First-principles data

| formula | symmetry | case | method | orbital moment of the most magnetic element [μB] | energy relative to the unstrained cell [meV/atom] | mean in-plane stress, positive in tension [GPa] |
|---|---|---|---|---|---|---|
| cubic AgAlCuMn | F-43m, #216 | +2% biaxial strain in the (001) plane | PBEsol | 0.003 | 1.136 | 0.845 |